compound	symmetry	case	functional	theoretical minimum direct energy gap [eV]
cubic BaCl2	Fm-3m	+1.5% uniaxial strain along [001]	GW (G₀W₀@PBE)	7.922
trigonal Al3As2P	P3m1	uniaxial strain ε = -2% along [11-20]	DFT-PBE	1.895